Simulation summary

At the PBEsol level, Mg2Hg6SeSTe6 [R3m] shows a formation energy from the elements of -0.32 eV per atom. At the r²SCAN level, Pb₂SbAs₃O₁₂ [P312] (remark: doubtful: it includes the strain energy of another functional's geometry) shows a formation energy from the elements of -1.47 eV per atom. At the PBE level, TlPbI₃ [Cmcm] (remark: doubtful: it includes the strain energy of another functional's geometry) shows a formation energy from the elements of -0.78 eV per atom. At the PBE level, La₄AgHgCu₂Sb₈ [I-42m] shows a formation energy from the elements of -0.70 eV per atom. According to r²SCAN, Al₇Ga₂P₃As₆ [Cm] (remark: doubtful: it includes the strain energy of another functional's geometry) has a formation energy from the elements of -0.62 eV per atom. At the PBE+D3(BJ) level, Bi₂Te₃ [R-3m] shows a formation energy from the elements of -0.23 eV per atom. Experiment gives Bi2Te3 (R-3m) a formation enthalpy of -79 kJ/mol, or -0.164 eV/atom (trigonal). According to PBEsol, beta-PtI₂ [P2₁/c] has a formation energy from the elements of -0.35 eV per atom. Measurements on PtI2 (phase not stated) find a formation enthalpy of -17 kJ/mol (298.15 K). At the r²SCAN level, a two-dimensional crystal of TiSn₂S₆ (remark: doubtful: it includes the strain energy of another functional's geometry) shows a formation energy from the elements of -0.78 eV per atom.